We ran HSE on a neutral Ni vacancy (next to 8 Ni and 2 P) in HfNi11P (#12) (26-atom cell) and found that its mean density of states in a window of roughly ±0.4 eV centred on EF is 0.620 states/eV per atom.
We ran GGA-PBEsol on Ca4FePtO8 (#65) and found that its atomic volume is 12 A^3/atom.
We ran HSE06+D3 on a free-standing 2D crystal of ZrS3 (#11) (2 layers) and found that its EA is 4.6 eV.
We ran GGA-PBEsol on Cs2Mg2KTlTe4 (Cm) and found that its ΔEf is -0.9 eV per atom.